ordered Ga0.25Al0.75As0.25Sb0.75 (P3m1), under uniaxial strain of +1.2% in the [0001] direction by r²SCAN -> mean transverse strain -0.219 %